Q: What does r²SCAN+rVV10 give for Ruddlesden-Popper Ca3Ti2O7 ((001) film at 0% biaxial strain, space group Cmc21, the ideal Ruddlesden-Popper cell's axes a ≤ b) (remark: this method missed its lab check; the cell is polar, so this may be a frozen ferroelectric's response; r2SCAN+rVV10 missed a lab check of how strain shifts anatase's soft mode)?
A: The soft-mode frequency (E ∥ a) is 124 cm⁻¹, the soft-mode frequency along the b axis is 124 cm⁻¹, the soft-mode frequency ωs in the c direction is 217 cm⁻¹, the soft-mode fraction of the ionic dielectric constant along a is 0.29, the soft-mode dielectric strength normalised to the sum over all polar phonons (E ∥ b) is 0.29 and the c-axis soft-mode contribution normalized to the c-axis ionic dielectric constant is 0.24.

Task: estimate the r²SCAN+rVV10 result for AlN (wurtzite), Mg content 25% and Hf content 25% of cation sites (stress-free, one quasi-random Al24Mg12Hf12N48 cell).
Answer: static dielectric constant perpendicular to c at fixed strain 9.33 and static dielectric tensor component ε33 at fixed strain 14.56

Task: estimate the r²SCAN+rVV10 result for a free-standing (-111) film of 6 cation layers cut from monoclinic (P21/c) HfO2 (bare, doped with 2 Nd for Hf and 1 O vacancy per 44 Å² cell, dopants in the outermost cation layer) (remark: not checked against measurements).
Answer: solution energy (taking up hexagonal Nd2O3 and giving off monoclinic HfO2) -0.501 eV per Nd and E_vac offset change vs. undoped film (dopant-side face − far face) -1.41 eV

Task: estimate the HSE06-D3//r²SCAN+rVV10 result for C2H2 on trimethylsilylated α-cristobalite SiO2(101) (2.4 OSiMe3 and 2.4 OH per nm²) (coverage 0.61 per nm², reacted: C3H5 (with CH3 from the surface, on Si)) (remark: not checked against measurements; one of several forms of this termination; other products may be lower).
Answer: reactive adsorption energy E_ads vs. gas-phase adsorbate (more negative = stronger binding) -2.12 eV

Task: estimate the r²SCAN + Kubo-Greenwood on PBEsol geometries result for randomly placed Pt atoms on Si sites in Pt2Si (space group I4/mmm) (6.1 per 100 lattice sites, or 18% of the Si sites, atoms at rest, averaged over directions) (remark: not checked against measurements; spin-orbit coupling, which is left out, would probably raise it; even the perfect host changes shape in PBEsol, so it may not keep this structure; a cell changed shape, which a film might not allow).
Answer: residual (zero-temperature) resistivity 110 μΩ·cm and residual electrical resistivity normalized by defect concentration 18 μΩ cm per % of sites

Q: What does rev-vdW-DF2//r²SCAN+rVV10 give for the reaction Hf(NEtMe)4 → C12H31HfN4* + H* (by C-H scission; Hf(NEtMe)4 = tetrakis(ethylmethylamido)hafnium) at a full inhibitor layer of 3-hexyne (bound by hexyne → C6H9* + ½ H2; 2.7 per nm²), less one molecule per cell, on bare Cu(111) (1.48 nm² cell) (remark: not checked against measurements; a product has no bond to the surface, and might desorb; the inhibitors move aside, over an unknown barrier)?
A: The E(adsorbed products) − E(separated reactants) is 0.23 eV.

Task: estimate the ωB97X-D3(BJ) result for gaseous SiMe2Cl⁻ (singlet, anion of: chlorodimethylsilicon).
Answer: energy of zero-point vibrations 2.006 eV

Task: estimate the rev-vdW-DF2//r²SCAN+rVV10 result for the reaction [C3H9O3Si]* + HfCp(NMe2)3 → NMe2* + [C3H9O3Si]Hf(C5H5)(NMe2)2* (HfCp(NMe2)3 = (cyclopentadienyl)tris(dimethylamido)hafnium) at a full inhibitor layer of trimethoxy(phenyl)silane (bound by SiPh(OMe)3 → SiC9H13O3* + ½ H2; 1.3 per nm²) on clean (110) facet of W (1.48 nm² cell) (remark: not checked against measurements).
Answer: saddle-point energy relative to the isolated reactants 1.52 eV and reaction barrier from the adsorbed state 2.56 eV

Task: estimate the LAK on r²SCAN geometries result for a Zn atom (bonded to 4 O; 3.76 Å from the defect) at an O vacancy (charge 0; the missing O was bonded to 2 Ga and 1 Zn; nearest metals Ga at 1.3 Å, Zn at 1.9 Å, Ga at 2.5 Å, Ga at 3.1 Å and Zn at 3.4 Å) in InGaZnO4 in the amorphous state (remark: such values missed their lab check; a learned potential made the glass; the sign means little, as η is near 1).
Answer: ⁶⁷Zn quadrupole coupling constant (C_Q) 24.2 MHz

Task: estimate the ωB97M-V//ωB97X-D3(BJ) result for the gas-phase dissociation Rh(Me-amd)2⁻ → Rh(Me-amd)⁻ + Me-amd (Me-amd: N,N'-dimethylacetamidinato) (remark: not checked against measurements; a ground state's spin is unsure).
Answer: ΔE of dissociation at 0 K 4.18 eV

Task: estimate the PBEsol + transition-state theory with r²SCAN vibrations result for Si_Ru-V_Ru pair in Ru2Si (space group Pnma, No. 62) (remark: the same calculation in r2SCAN missed its lab check on diffusion in compounds; a lower path may exist).
Answer: log10 of the defect diffusion coefficient along the a axis in cm²/s at 300 °C -16.7

Q: What does B2GP-PLYP-D3(BJ)//ωB97X-D3(BJ) give for gaseous Co(EtCp)⁻ (quartet, anion of: (ethylcyclopentadienyl)cobalt) (remark: the doublet is spin-contaminated, so the true gap may differ much)?
A: The ΔEel(quartet → doublet) is 0.28 eV.

Q: What does B2GP-PLYP-D3(BJ)//ωB97X-D3(BJ) give for the gas-phase dissociative ionization e⁻ + Mn(MeCp) → Mn + MeCp⁺ + 2 e⁻ (remark: not checked against measurements; a ground state's spin is unsure)?
A: The thermochemical reaction threshold ΔE(0 K) is 10.13 eV.

Q: What does ωB97M-V with measured sublimation enthalpies and rev-vdW-DF2's formation energy of the solid give for the reaction 3 Rh(CH2CHCH2)3(g) + 4 SiH3N(CH3)2(g) → Rh3Si4(s) + 9 CH3CHCH2(g) + 4 CH3NCH2(g) + 7/2 H2(g) (remark: this method missed its lab check)?
A: The reaction enthalpy at 298 K is -7.42 eV.

Task: estimate the rev-vdW-DF2//r²SCAN+rVV10 result for AlN(10-10) from a bare start, with 1.1 N per nm² substituted, each by 3 Cl (0.93 nm² cell).
Answer: change in vacuum level on surface modification, aligned to the potential in the slab interior 1.31 eV

Q: What does RPBE//rev-vdW-DF2 give for N2H4 adsorbed on Ir(111) precovered with 11.6 F per nm² (1.03 nm² cell) (remark: the same calculation in rev-vdW-DF2 missed its lab check on clean surfaces)?
A: The ΔE_ads (negative for stable adsorption) is -2.93 eV and the ΔΔE_ads vs. clean surface (positive = weaker binding) is -2.19 eV.